We ran rSCAN on PdNiSeTe [P3m1] and found that its theoretical band-gap energy is 0.00 eV. When ordered PtS$_{0.5}$Se$_{0.5}$Te [P3m1, trigonal] is calculated with LDA, the theoretical band-gap energy is 0.00 eV.